Crystal & Space group & System & Theory & Remark & Isotropic HFC a$_{iso}$ for cobalt-59 [MHz] & ⁵⁹Co dipolar hyperfine term A$_{dip}$ (A$_{∥}$ = A$_{iso}$ + 2A_dip) [MHz] \\
\hline
Si2N2O & Cmc21 & Co on Si's site, charge -1, spin 2, about C1 symmetry, nucleus: Co with 1 O at 1.79 Å and 3 N at 1.88 Å, part of the defect and with the most spin & r2SCAN on HSE06 geometries & transition-metal guests' couplings missed their lab check; the orbital term is left out, and may be large; in a test radical the isotropic part was over 25% off the all-electron value & -114 & 35.3 \\